formula, system, theory, remark, In 1s XPS binding energy shift (initial-state approximation) referenced to the mean of all In sites in the defect-free film [eV], defect-induced initial-state shift in the In 1s binding energy of the same atom [eV]
amorphous InGaZnO4, "In atom (bonded to 6 O; 3.39 Å from the defect) at interstitial H (charge +1; as a hydroxyl; nearest metals Ga at 2.3 Å, In at 2.5 Å, Zn at 2.5 Å, In at 2.8 Å and In at 3.4 Å)", r2SCAN, "not checked against measurements; a learned potential made the glass; includes a lasting rearrangement of the glass; without the cell's charged background, about 0.2 eV higher per unit of positive charge; with the core hole its sign may differ", 0.00, -0.02
non-crystalline In–Ga–Zn oxide with [In]:[Ga]:[Zn] = 3:1:2, "In atom (bonded to 5 O; to 6 O without the defect; 3.93 Å from the defect) at an O vacancy holding two H (charge +2; as one H on metal and a hydroxyl; the missing O was bonded to 1 In and 2 Zn; nearest metals Zn at 1.9 Å, Zn at 2.0 Å, In at 2.1 Å, In at 3.3 Å and Ga at 3.4 Å)", r2SCAN, "not checked against measurements; a learned potential made the glass; without the cell's charged background, about 0.2 eV higher per unit of positive charge; with the core hole its sign may differ", 0.22, 0.29
amorphous In-Ga-Zn oxide (In:Ga:Zn = 5:1:3), "In atom (bonded to 5 O and 1 H; to 5 O without the defect; 2.34 Å from the defect) at an O vacancy with one H 2.4 Å away (charge -1; as H on metal; the missing O was bonded to 2 In, 1 Ga and 1 Zn; the metals nearest to the vacant site are In at 1.5 Å, In at 1.8 Å, Zn at 2.6 Å, Ga at 2.9 Å and Zn at 3.7 Å)", r2SCAN, "not checked against measurements; a learned potential made the glass; it may ionize in a larger cell; metals trap two of the electrons, and in HSE06 such forms are almost never as stable as charge +1; without the cell's charged background, about 0.2 eV higher per unit of positive charge; with the core hole its sign may differ", 0.07, -0.12
amorphous indium-gallium oxide (2:1 In:Ga), "In atom (bonded to 5 O; 3.59 Å from the defect) at an O vacancy (charge 0; the missing O was bonded to 2 In and 1 Ga; nearest metals In at 1.9 Å, In at 2.1 Å, Ga at 2.2 Å, In at 3.6 Å and In at 3.6 Å)", r2SCAN, not checked against measurements; a learned potential made the glass; it may ionize in a larger cell; with the core hole its sign may differ, 0.09, 0.05